Co<sub>18</sub>Ge<sub>17</sub>B (0 1 0) in Cm was studied in RPBE, where its adsorption energy of intact H<sub>2</sub>O (RPBE) equals -0.40 eV. CoRu<sub>3</sub> (0001) in P6<sub>3</sub>/mmc was studied in RPBE, where its adsorption energy of intact H<sub>2</sub>O (RPBE) equals -0.17 eV. Pd<sub>6</sub>AuAl (3 1 -2) in C2/m was studied in RPBE, where its adsorption energy of intact H<sub>2</sub>O (RPBE) equals -0.14 eV. Ni<sub>5</sub>Zn<sub>4</sub>Ge<sub>2</sub> (1 1 6) in Immm was studied in RPBE, where its adsorption energy of intact H<sub>2</sub>O (RPBE) equals -0.19 eV.